First-principles data

At the r2SCAN+rVV10 level, 1L MoS2 covered by orthorhombic Si2N2O(100) (remark: this method missed its lab check) shows a zero-frequency relative permittivity of the film's bulk crystal in the out-of-plane direction of 5.38 and a clamped-ion bulk permittivity of the film material in the film thickness direction of 3.03.
According to r2SCAN+rVV10, cubic Ir(111) covered by monoclinic Ta2O5(100) (remark: this method missed its lab check) has a zero-frequency relative permittivity of the film's bulk crystal in the out-of-plane direction of 28.0 and a clamped-ion bulk permittivity of the film material in the film thickness direction of 5.12.
According to r2SCAN+rVV10, Aea2 Si2CN4(100) on Fm-3m Pd(111) (remark: this method missed its lab check) has a zero-frequency relative permittivity of the film's bulk crystal in the out-of-plane direction of 5.17 and a clamped-ion bulk permittivity of the film material in the film thickness direction of 2.85.
At the r2SCAN+rVV10 level, P42/mnm MgF2(101) on Fm-3m Pd(111) (remark: this method missed its lab check) shows a zero-frequency relative permittivity of the film's bulk crystal in the out-of-plane direction of 4.72 and a clamped-ion bulk permittivity of the film material in the film thickness direction of 1.98.
According to r2SCAN+rVV10, P-3m1 La2O3(0001) on Fm-3m Pd(100) (remark: this method missed its lab check) has a zero-frequency relative permittivity of the film's bulk crystal in the out-of-plane direction of 24.9 and a clamped-ion bulk permittivity of the film material in the film thickness direction of 4.42.
According to r2SCAN+rVV10, W(110) [Im-3m] covered by tetragonal MgF2(100) (remark: this method missed its lab check) has a zero-frequency relative permittivity of the film's bulk crystal in the out-of-plane direction of 5.29 and a clamped-ion bulk permittivity of the film material in the film thickness direction of 1.96.
According to r2SCAN+rVV10, cubic Ni(110) covered by cubic BaZrO3(110) (remark: this method missed its lab check) has a zero-frequency relative permittivity of the film's bulk crystal in the out-of-plane direction of 50.1 and a clamped-ion bulk permittivity of the film material in the film thickness direction of 4.51.
According to r2SCAN+rVV10, 1L MoS2 covered by tetragonal BiOCl(001) (remark: this method missed its lab check) has a zero-frequency relative permittivity of the film's bulk crystal in the out-of-plane direction of 11.8 and a clamped-ion bulk permittivity of the film material in the film thickness direction of 4.77.
At the r2SCAN+rVV10 level, cubic Ni(100) covered by rhombohedral LaAlO3(01-12) (remark: this method missed its lab check) shows a zero-frequency relative permittivity of the film's bulk crystal in the out-of-plane direction of 25.7 and a clamped-ion bulk permittivity of the film material in the film thickness direction of 4.44.
At the r2SCAN+rVV10 level, Pnma LaYO3(100) on Pm-3m RuAl(110) (remark: this method missed its lab check) shows a zero-frequency relative permittivity of the film's bulk crystal in the out-of-plane direction of 27.6 and a clamped-ion bulk permittivity of the film material in the film thickness direction of 4.32.
At the r2SCAN+rVV10 level, tetragonal IrO2(101) covered by trigonal Mg(OH)2(0001) (remark: this method missed its lab check) shows a zero-frequency relative permittivity of the film's bulk crystal in the out-of-plane direction of 4.10 and a clamped-ion bulk permittivity of the film material in the film thickness direction of 2.56.
According to r2SCAN+rVV10, orthorhombic SrRuO3(100) covered by cubic SrF2(110) (remark: this method missed its lab check) has a zero-frequency relative permittivity of the film's bulk crystal in the out-of-plane direction of 6.49 and a clamped-ion bulk permittivity of the film material in the film thickness direction of 2.18.
At the r2SCAN+rVV10 level, cubic TiN(100) covered by cubic MgO(100) (remark: this method missed its lab check) shows a zero-frequency relative permittivity of the film's bulk crystal in the out-of-plane direction of 9.38 and a clamped-ion bulk permittivity of the film material in the film thickness direction of 3.01.
According to r2SCAN+rVV10, cubic Pt(100) covered by orthorhombic SrHfO3(010) (remark: this method missed its lab check) has a zero-frequency relative permittivity of the film's bulk crystal in the out-of-plane direction of 29.0 and a clamped-ion bulk permittivity of the film material in the film thickness direction of 4.09.
At the r2SCAN+rVV10 level, hexagonal Co(10-11) covered by orthorhombic YScO3(001), which rearranged (remark: this method missed its lab check) shows a zero-frequency relative permittivity of the film's bulk crystal in the out-of-plane direction of 23.9 and a clamped-ion bulk permittivity of the film material in the film thickness direction of 4.44.
According to r2SCAN+rVV10, hexagonal WN(10-12) covered by orthorhombic CaZrO3(010) (remark: this method missed its lab check) has a zero-frequency relative permittivity of the film's bulk crystal in the out-of-plane direction of 49.4 and a clamped-ion bulk permittivity of the film material in the film thickness direction of 4.23.